Simulation summary

MS-B86bl gives YSc3O6 in R-3 a volume per atom of 13.6 Å3/atom.
LAK gives NaLi2MoO4 in P-421m a magnetic moment of 0.12 μ_B/atom.
HSE predicts that CdZn4Se4Te in R3m (-1% biaxial strain parallel to (0001)) has a perpendicular strain ε_⊥ along the (0001) normal of 0.606 %.
LDA predicts that Mg2AgAlS4 in I-4 (remark: doubtful: it includes the strain energy of another functional's geometry) has an energy relative to the I-42m ordering of 9.432 meV/atom.